Calculated properties

| compound | space group | system | functional | density of states within about 0.2 eV of the Fermi level [states/eV per atom] |
|---|---|---|---|---|
| Au5Al | - | (10-10) film, about 13 Å thick ({11-20} on the underlying hexagonal axes) | BLYP | 0.327 |
| (1 1 0) S1 Se2 Sn2 Te1 surface | #44 | 10.9 Å film | r2SCAN meta-GGA | 0.272 |